First-principles data

formula; theory; elastic stiffness constant C11 [GPa]; elastic stiffness constant C12 [GPa]; elastic stiffness constant C13 [GPa]; elastic stiffness constant C33 [GPa]; elastic stiffness constant C44 [GPa]; elastic stiffness constant C14 [GPa]
9R-cesium nickel trifluoride; r²SCAN+U; 79.3; 32.6; 30.2; 108; 24.4; 0.9